BaTi$_2$O$_5$ (C2); HSE06, on the structure from r2SCAN+rVV10, of the electrons alone, at long wavelengths; birefringence in HSE06: 0.043; refractive index in HSE06: 2.135
Ti$_3$GeO$_8$ (Cmmm); HSE06, on the structure from r2SCAN, of the electrons alone, at long wavelengths; birefringence in HSE06: 0.195; refractive index in HSE06: 2.346